Computed values

tetragonal CuNiSn in #129; MS-B86bl; density of states N(E) averaged over approximately EF ± 0.2 eV 0.569 states/eV per atom
trigonal HfNb2Se6 in #162; LDA+SOC; density of states N(E) averaged over approximately EF ± 0.2 eV 0.550 states/eV per atom
tetragonal Hf2GaSb3 in #115, P = 1.5 GPa; PBEsol; density of states N(E) averaged over approximately EF ± 0.2 eV 0.363 states/eV per atom
hexagonal TiIrGe in #194; r²SCAN+D3(BJ)+SOC (remark: doubtful); density of states N(E) averaged over approximately EF ± 0.2 eV 0.555 states/eV per atom
orthorhombic Ta2ZrSi6 in #21; HSE06; density of states N(E) averaged over approximately EF ± 0.2 eV 0.176 states/eV per atom
tetragonal Nb2MoZn in #123, -0.75% [110] uniaxial strain; optB88-vdW; density of states N(E) averaged over approximately EF ± 0.2 eV 0.559 states/eV per atom; ΔE vs. the undeformed cell 0.420 meV atom⁻¹; uniaxial stress σ (positive in tension) -1.453 GPa
orthorhombic Mo2TaNbC4 in #25, in the Ti2TaNbC4 lattice; vdW-DF3-opt1; density of states N(E) averaged over approximately EF ± 0.2 eV 0.446 states/eV per atom
hexagonal CoSiN2 in #194; r2SCAN; density of states N(E) averaged over approximately EF ± 0.2 eV 0.725 states/eV per atom
monoclinic AuAg4Sn in #12; WC; density of states N(E) averaged over approximately EF ± 0.2 eV 0.274 states/eV per atom
tetragonal NiZnAs in #129; LDA; density of states N(E) averaged over approximately EF ± 0.2 eV 0.431 states/eV per atom
tetragonal TiTa7 in #123; LDA (VWN); density of states N(E) averaged over approximately EF ± 0.2 eV 1.577 states/eV per atom
cubic CrMn2Ga in #225, +1.2% (001) biaxial strain; SOGGA (remark: doubtful); density of states N(E) averaged over approximately EF ± 0.2 eV 0.814 states/eV per atom; average band velocity magnitude at EF 2.093 10⁵ m/s; spin polarization P close to the Fermi level -78.43 %; maximum atom-resolved spin moment 0.987 Bohr magnetons; ΔE vs. the undeformed cell 2.926 meV atom⁻¹; average in-plane normal stress (+ tensile, − compressive) 3.465 GPa
tetragonal YScCu2 in #123; r2SCAN; density of states N(E) averaged over approximately EF ± 0.2 eV 0.616 states/eV per atom; average band velocity magnitude at EF 4.744 10⁵ m/s; free-carrier plasma energy averaged over all directions 4.830 eV; in-plane Drude plasma frequency 5.174 eV; ħω_p,c 4.055 eV; ρ × λ (directional average) 11.48 10⁻¹⁶ Ω m²
B27 titanium monosilicide, -1% (001) biaxial strain; PBEsol; density of states N(E) averaged over approximately EF ± 0.2 eV 0.300 states/eV per atom; ΔE vs. the undeformed cell 3.168 meV atom⁻¹; average in-plane normal stress (+ tensile, − compressive) -3.526 GPa
rhombohedral Sc4Zn3Mg in #166; HSE06; density of states N(E) averaged over approximately EF ± 0.2 eV 0.534 states/eV per atom
tetragonal IrPt in #129; LDA (VWN); density of states N(E) averaged over approximately EF ± 0.2 eV 1.120 states/eV per atom; average band velocity magnitude at EF 4.533 10⁵ m/s
rhombohedral Rh2PtNiAl4 in #166; PBEsol; density of states N(E) averaged over approximately EF ± 0.2 eV 0.580 states/eV per atom
tetragonal CaZn3Ga in #107, in the SrZn3Ga lattice; r²SCAN+SOC; density of states N(E) averaged over approximately EF ± 0.2 eV 0.388 states/eV per atom
tetragonal LaAuGa6 in #123, P = 20 GPa; optB88-vdW; density of states N(E) averaged over approximately EF ± 0.2 eV 0.250 states/eV per atom
ZrTaC in R3m, on the lattice of TiTaC; PBEsol; density of states N(E) averaged over approximately EF ± 0.2 eV 0.588 states/eV per atom; average band velocity magnitude at EF 4.325 10⁵ m/s; free-carrier plasma energy averaged over all directions 5.225 eV; in-plane Drude plasma frequency 5.098 eV; ħω_p,c 5.469 eV; ρ × λ (directional average) 9.640 10⁻¹⁶ Ω m²
TaIr in P4/mmm; HSE06; density of states N(E) averaged over approximately EF ± 0.2 eV 0.612 states/eV per atom; average band velocity magnitude at EF 7.445 10⁵ m/s
monoclinic Cu3AgIn in #8, P = 20 GPa; HSE06; density of states N(E) averaged over approximately EF ± 0.2 eV 0.225 states/eV per atom
tetragonal SrRh2Sn2 in #139, in the SrAg2Sn2 lattice; HSE06; density of states N(E) averaged over approximately EF ± 0.2 eV 0.544 states/eV per atom
LaPdIn2Si in Imm2; LDA; density of states N(E) averaged over approximately EF ± 0.2 eV 0.269 states/eV per atom
Zr2CrN in R-3m; r2SCAN; density of states N(E) averaged over approximately EF ± 0.2 eV 0.587 states/eV per atom; average band velocity magnitude at EF 3.578 10⁵ m/s; spin polarization P close to the Fermi level 15.99 %; maximum atom-resolved spin moment 4.013 Bohr magnetons
Pt2Au in Fd-3m; PBEsol (remark: doubtful); density of states N(E) averaged over approximately EF ± 0.2 eV 0.472 states/eV per atom
rhombohedral In4GaN4Sb in #160; PBEsol (remark: doubtful); density of states N(E) averaged over approximately EF ± 0.2 eV 0.139 states/eV per atom
cubic MgSrRh4 in #216; HSE06; density of states N(E) averaged over approximately EF ± 0.2 eV 0.697 states/eV per atom
orthorhombic HfSn3Zr4C2 in #69; PBEsol; density of states N(E) averaged over approximately EF ± 0.2 eV 0.786 states/eV per atom; shear modulus (VRH average) 28.01 GPa; E_Hill 77.52 GPa; polycrystalline Poisson's ratio ν (Hill average) 0.384; longitudinal wave velocity of the polycrystalline aggregate 4.325 km s⁻¹; transverse sound velocity vt of the polycrystalline aggregate 1.878 km s⁻¹
orthorhombic ScZr2PdCu2Al3 in #38; r2SCAN; density of states N(E) averaged over approximately EF ± 0.2 eV 0.614 states/eV per atom
hexagonal YNiGa in #194; PBEsol (remark: doubtful); density of states N(E) averaged over approximately EF ± 0.2 eV 0.744 states/eV per atom
orthorhombic InGa2N2As in #44, -1.5% (001) biaxial strain; r²SCAN+D4; density of states N(E) averaged over approximately EF ± 0.2 eV 0.113 states/eV per atom